Computed values

r²SCAN gives ScNiRhPt [Pmmm] an average Bader volume of Sc of 9.2 Å^3, an average Bader volume of Ni of 12.2 Å^3, an average Bader volume of Rh of 17.0 Å^3 and an average Bader volume of Pt of 19.5 Å^3.